DFT results

| formula | system | functional | Ge-Si bond distance (bond to the leaving group) [Å] |
|---|---|---|---|
| intermediate in the aqueous oxidation of the Ge-Si bond of Ge(SiH3)(OH)2-SiH3 (a cluster model of SiGe) by ClO⁻ | 3 further explicit waters, etchant at 1 mol/L, multistep oxidation; at this point: with the bond whole | B3LYP-D4/C-PCM | 2.447 |